Simulation summary

* tetragonal Pd₈Mn (I4/mmm), AFM, alternating (001) planes: GGA-PBEsol V/N 14.4 Å³/atom